ωB97M-V/SMD//B3LYP-D4 predicts that the third transition state in the aqueous cleavage of the Ge-Si bond of GeH(SiH3)F-SiH3 (a cluster model of SiGe) by OH⁻ (3 further explicit waters, etchant at 1 mol/L, associative path; at this point: H transfer) has an intrinsic atomic orbital charge on the leaving Si of -0.04 e.